crystal & symmetry & system & theory & remark & result \\
\hline
monoclinic tantalum niobium oxide TaNbO$_{5}$ & C2/m, #12 & ε_[010] = -1.2%, uniaxial & r²SCAN & - & longest distance from Ta to its first shell of neighbours 2.160 Å; mean transverse strain 0.206 % \\
orthorhombic hafnium zirconium tantalum oxide Hf$_{2}$ZrTaO$_{8}$ & Pmm2, #25 & +1% (001) biaxial strain & GGA-PBE & - & longest distance from Ta to its first shell of neighbours 2.059 Å; strain normal to the (001) plane -0.432 % \\
monoclinic YTaO$_{4}$ (yttrium tantalate) & P2$_{1}$, #4 & +1% (010) biaxial strain & GGA-PBE & - & longest distance from Ta to its first shell of neighbours 2.197 Å; strain normal to the (010) plane -0.693 % \\
monoclinic TaSiC$_{2}$ & Pm, #6 & ε_[001] = -2.25%, uniaxial & r²SCAN & - & longest distance from Ta to its first shell of neighbours 2.160 Å; mean transverse strain 0.752 % \\
orthorhombic tantalum niobium carbide Ta$_{2}$NbC$_{3}$ & Immm, #71 & ε_[100] = -1.2%, uniaxial & GGA-PBEsol & - & longest distance from Ta to its first shell of neighbours 2.226 Å; mean transverse strain 0.303 % \\
Ta5NbC6 & Pmmm & +0.75% biaxial strain in the (001) plane & GGA-PBEsol & - & longest distance from Ta to its first shell of neighbours 2.238 Å; strain normal to the (001) plane -0.447 % \\
orthorhombic scandium tantalum boride ScTaB$_{2}$ & Pmn2$_{1}$, #31 & ε_[010] = -0.75%, uniaxial & GGA-PBEsol & - & longest distance from Ta to its first shell of neighbours 2.623 Å; mean transverse strain 0.153 % \\
M'-type dysprosium tantalate & - & ε_[010] = -1%, uniaxial & GGA-PBEsol & not the ground state & longest distance from Ta to its first shell of neighbours 2.186 Å; mean transverse strain 0.231 % \\